First-principles data

compound	method	remark	thermochemical threshold energy at 0 K [eV]
gas-phase dissociative ionization e⁻ + Y(MeCp) → Y⁺ + MeCp + 2 e⁻	B2GP-PLYP-D3(BJ)//ωB97X-D3(BJ)	not checked against measurements; a ground state's spin is unsure	10.28
gas-phase dissociative electron attachment e⁻ + SiMe2(NHSiMe3) → SiMe2⁻ + NHSiMe3	PBE0-D3(BJ)//ωB97X-D3(BJ)	not checked against measurements	3.26
electron-induced cleavage of a free AlF(NH2)2 molecule into neutral AlF(NH2), the NH2⁺ fragment ion and 2 outgoing electrons	CCSD(T)//ωB97X-D3(BJ)	not checked against measurements	15.74
ScI(OH) + I⁺ + 2e⁻ channel in the electron ionization of gas-phase ScI2(OH)	PBE0-D3(BJ)//ωB97X-D3(BJ)	not checked against measurements; includes a large, rough spin-orbit shift	14.12
the gas-phase dissociative electron attachment e⁻ + HfOBr2 → HfBr2⁻ + O	ωB97M-V//ωB97X-D3(BJ)	not checked against measurements	5.81
gas-phase electron-impact dissociative ionization V(SiH3)Cl3 + e⁻ → V(SiH3)Cl2⁺ (rearranged) + Cl + 2e⁻	ωB97M-V//ωB97X-D3(BJ)	not checked against measurements; unsure, as CCSD(T) disagrees	10.51
gas-phase EI fragmentation ZnHBr + e⁻ → [ZnH]⁺ + Br + 2e⁻	ωB97M-V//ωB97X-D3(BJ)	not checked against measurements	11.83
the gas-phase dissociative electron attachment e⁻ + MoBr(CO)3 → Mo(CO)3⁻ + Br	ωB97M-V//ωB97X-D3(BJ)	not checked against measurements; unsure, as CCSD(T) disagrees	2.04
the gas-phase dissociative ionization e⁻ + ZrCl2(OMe)2 → ZrCl2(OMe)⁺ + OCH3 + 2 e⁻	ωB97M-V//ωB97X-D3(BJ)	not checked against measurements	12.04
I-loss channel forming YI(OH)⁻ in DEA to gaseous YI2(OH)	ωB97M-V//ωB97X-D3(BJ)	not checked against measurements	2.67
gas-phase dissociative electron attachment e⁻ + SnMe2(NH2)2 → SnMe2(NH2) + NH2⁻	B2GP-PLYP-D3(BJ)//ωB97X-D3(BJ)	not checked against measurements	2.53
the gas-phase dissociative ionization e⁻ + Te(iPr) → Te + iPr⁺ + 2 e⁻	CCSD(T)//ωB97X-D3(BJ)	not checked against measurements; a structure keeps a stray imaginary mode	9.46